Q: What does rev-vdW-DF2 give for Hg5Pt (space group P-62m, #189)?
A: The density of states within about 0.2 eV of the Fermi energy is 0.336 states/eV per atom.

Q: What does r²SCAN give for ordered FrBr0.2Cl0.2I0.6 (space group P1, #1) (ordered Cm structure with 42% unlike-atom pairs)?
A: The volume per atom is 56.4 Å3/atom.